Calculated properties

HfSiO4 (I41/amd), B on Si's site next to Si on Hf's site, charge -2, Cs symmetry by PBEsol at r2SCAN's lattice → average distance between the defect B atom and 2 neighboring O atoms 1.469 Å
B1 magnesium oxide, F-B pair (F_O–B_Mg), q = 0, point group Cs by r²SCAN → average distance between the defect B atom and 2 neighboring O atoms 1.466 Å, shortest F–Mg bond length at the defect 1.852 Å, net integrated spin magnetization 0 μB